First-principles data

Calculations on the (Si_{In} + V_{In}) complex in CuAu-type In0.5Ga0.5As (In/Ga ordered on alternating (001) planes (real alloy mostly random), charge state -1, Cs symmetry) with DFT (r2SCAN) yield an average Si–As bond length (4 bonds of the defect Si, 64-site supercell, single k-point) of 2.432 angstrom and a total spin magnetic moment of 1 μ_B.
With HSE06 at r²SCAN's lattice, we obtain for the (Cu_{Ga} + Si_{Ga}) complex in gallium(III) arsenide (GaAs) (Cs geometry, charge q = -1) an average Si–As bond length (4 bonds of the defect Si, 64-site supercell, single k-point) of 2.393 angstrom.